monoclinic hafnium oxide, substitutional Sr on the Hf site adjacent to an interstitial Li atom, charge 0, spin 1/2, about C1 symmetry, nucleus: Sr with 7 O at 2.27 to 2.52 Å, part of the defect, 4.43 Å from the atom with the most spin / r²SCAN on HSE06 geometries (remark: this charge is never the stable one; the isotropic part lacks core polarization) / isotropic hyperfine interaction constant A_iso for ⁸⁷Sr -12.4 MHz / ⁸⁷Sr anisotropic hyperfine coupling b (A∥ = a + 2b) -3.12 MHz